Calculated properties

With LDA, we obtain for W substituting for Ta (WTa) (site 1 of 2) in AsC2SnTa4 (P-6m2) (1/16 substitution) an average DOS within approximately ±0.4 eV of the Fermi level of 0.400 states/eV per atom.
Calculations on AuLa2Pd3Sb4 (P-4m2) with HSE12s yield an average DOS within approximately ±0.4 eV of the Fermi level of 0.301 states/eV per atom.